First-principles data

crystal; symmetry; functional; free-carrier plasma frequency ωp [eV]
Y4BiO4Te; P4/mmm; r2SCAN, from the optical spectrum; 3.42